First-principles data

Within r²SCAN+U, CsSrTiF6 [Imma] is found to have an electron effective mass along [100] of 3.4 m0. La3BeCrS7 [P6_3] was studied in r2SCAN, where its effective mass of electrons in the (001) plane equals 11 m0 and its me* along c equals 2.2 m0. Within r²SCAN+U, MoSiP3O11 [R-3c] is found to have an effective mass of electrons in the (001) plane of 14 m0. barium hafnium sulfide [P4/mbm] was studied in r2SCAN, where its effective mass of electrons in the (001) plane equals 0.41 m0 and its me* along c equals 0.21 m0. Within r²SCAN+rVV10, PdC4N2H6Br2 [P21/c] is found to have an electron effective mass along an axis tilted 8 degrees from [101] of 20 m0 and an electron effective mass along b of 50 m0. AgTiTeO6 [C2/c] was studied in r2SCAN, where its electron effective mass along an axis tilted 17 degrees from [101] equals 1.3 m0, its electron effective mass along b equals 2.0 m0 and its electron effective mass along an axis tilted 18 degrees from [10−1] equals 6.8 m0. Rb2HfGe3O9 [P6_3/m] was studied in r2SCAN, where its effective mass of electrons in the (001) plane equals 0.48 m0 and its me* along c equals 0.40 m0. Within r²SCAN+rVV10, MgCd3Br8 [R-3m] is found to have an effective mass of electrons in the (001) plane of 0.30 m0 and a me* along c of 0.34 m0. MgMn2WO6 [P21/c] was studied in r²SCAN+U, where its electron effective mass at 20° from the a axis equals 1.3 m0, its electron effective mass at 20° from the normal to the ab plane equals 1.9 m0 and its electron effective mass along b equals 2.5 m0. Within r²SCAN+rVV10, Na3Ce2AcS6 [C2/m] is found to have an electron effective mass at 13° from the normal to the ab plane of 2.8 m0, an electron effective mass at 13° from the a axis of 3.7 m0 and an electron effective mass along b of 4.1 m0. Within r²SCAN+rVV10, AgAuCl2 [C2/m] is found to have an electron effective mass along an axis tilted 16 degrees from [10−1] of 0.34 m0, an electron effective mass along b of 0.94 m0 and an electron effective mass along an axis tilted 21 degrees from [101] of 1.8 m0. Ca2InGaF8 [P2/m] was studied in r2SCAN, where its electron effective mass m* along a direction tilted 8° from the reciprocal axis a* equals 0.50 m0, its electron effective mass at 8° from the c axis equals 0.96 m0 and its electron effective mass along b equals 1.9 m0.